{"compound": "Zn on Al's site near the interface of amorphous Al2O3 on amorphous InGaZnO4", "system": "0.9 Å into the amorphous Al2O3 from interface 1, at a site bonded to 4 O", "method": "hybrid DFT (HSE06)", "remark": "one site in one model; includes a wider rearrangement of the stack; involves a charge at which the stack's own anions bond to each other; not converged with the cell's size; this method missed its lab check", "E_t − E_v (+1/-1), a-InGaZnO4 [eV]": 1.16, "energy from the +1/-1 transition level up to the amorphous InGaZnO4 CBM [eV]": 1.47, "E_t − E_v (+1/-1), a-Al2O3 [eV]": 0.80, "energy from the +1/-1 transition level up to the amorphous Al2O3 CBM [eV]": 4.64}
{"compound": "Si vacancy close to the interface between an amorphous SiO2 layer and the amorphous InGaZnO4 beneath it", "system": "1.8 Å into the amorphous SiO2 from interface 1", "method": "HISS", "remark": "one site in one model; one charge is only metastable; the defect moves or rebonds away from this site; includes a wider rearrangement of the stack; an unsure charge correction; the same calculation in HSE06 missed its lab check", "E_t − E_v (-2/-3), a-InGaZnO4 [eV]": 3.98}
{"compound": "C on O's site with added H near the interface of amorphous HfO2 on amorphous InGaZnO4", "system": "1.0 Å into the amorphous InGaZnO4 from interface 2", "method": "HISS", "remark": "one site in one model; one charge is only metastable; the glass itself may hold the carrier; includes a wider rearrangement of the stack; the same calculation in HSE06 missed its lab check", "E_t − E_v (+3/+2), a-InGaZnO4 [eV]": 4.32}